Calculated properties

Sr2TaNbO6 (P4/mmm), neutral Nb-on-Sr antisite, 40-atom cell, from the pure elements / HSE06 (remark: doubtful: it includes the strain energy of another functional's geometry) / ΔEf: 4.61 eV
SiO2 (silica) (P21/c), (001) slab, 4.1 Å slab / MS0 / EA: 2.29 eV; vs experiment: SiO2 (amorphous): electron affinity = 0.9 eV (298 K)
LaPtNi2Pd2 (Cmmm) / r²SCAN / incompressibility: 155 GPa
YZr3C2S2 (P3m1), nitrogen substitutional on carbon (N(C)) (next to 6 Zr), substitution level 1/8 / HSEsol / DOS within ~0.4 eV of EF: 0.244 states/eV per atom